DFT results

- glassy InGaZnO4, Zn atom (bonded to 4 O at 1.92 to 2.00 Å), pristine structure from quench run 8: LAK on r2SCAN geometries (remark: such values missed their lab check; a learned potential made the glass) quadrupole coupling C_Q of ⁶⁷Zn -15.5 MHz